Simulation summary

Compound; Case; Functional; Remark; Result
free-standing HfO2 slab (parent phase: tetragonal P42/nmc, orientation: (101), cation layers: 4); indexed on a 3.6 × 3.6 × 5.2 Å cell, bare; one-shot HSE06 on r²SCAN+rVV10 orbitals and geometries; "not checked against measurements; the k-mesh can miss a band edge"; "ionisation energy (mean of both faces) 7.91 eV; EA (average of both surfaces) 1.88 eV; computed band gap Eg (counting any surface states) 6.03 eV"
slab model of the orthorhombic Pca21 ZrO2 (011) surface (free-standing, 8 cation layers); polar axis c, with 3 × (O replaced by NH) on each face per 38 Å² cell; HSE06 on r²SCAN+rVV10 geometries; "this method missed its lab check; it may have no barrier to the lower form; sensitive to the arrangement of H; only metastable; the k-mesh can miss a band edge"; "E_vac − E_VBM(bulk) at the positive polar surface 5.64 eV; bulk-referenced IP on the negative side of the polarization 6.75 eV"